{"formula": "Ni_Mo with an adjacent S vacancy in freestanding single-layer 2H-MoS2", "xc": "DFT-HSE06", "charge state with the lowest formation energy at midgap E_F [e]": 0.00, "highest thermodynamically stable charge state [e]": 1, "lower limit of the stable charge-state range [e]": -1}